Simulation summary

| compound | symmetry | method | modulus of rigidity [GPa] | modulus of elasticity [GPa] |
|---|---|---|---|---|
| Ga(OH)F2 | P1 | r2SCAN+rVV10 | 57 | 134 |
| YBO3 | P212121 | DFT (r2SCAN) | 83 | 211 |